According to r2SCAN, Si: the Si(001) surface with 2 Ge, 1 Si and 2 H added, structure 063aeb has an E − E_initial of -2.26 eV.